Within DFT (PBEsol), BaSc₂Zr₂C₃ [P2₁/m] is found to have a volume of 21.5 Å³ per atom.